DFT results

## Sc2O3 (space group P42/mcm)
HSEsol results
computed lowest direct band-gap energy E_dir: 1.683 eV
lab value: Sc2O3 (Ia-3): band gap = 5.9 eV (single crystal)

## tetragonal WO3 (space group No. 113)
PBE results
a: 7.650 angstrom
length of lattice vector c: 3.923 angstrom
crystallographic density D_x: 6.707 g/cm^3
average nearest-neighbour interatomic distance: 1.810 angstrom
shortest bond length from W to its first coordination sphere: 1.788 angstrom
longest W–neighbour distance in the first coordination sphere: 2.144 angstrom
lab value: WO3 (P21/c): density = 7.16 g/cm³

## Sr2TiCrO6 (space group P4/mmm)
MACE-MPA-0 (machine-learned potential) results
second-order elastic constant C44: 91.71 GPa

## Ba2SnTiO6 (space group Fm-3m), +1% biaxial strain in the (001) plane
rigid-ion Morse (force field) results
V/N: 13.5 Å³/atom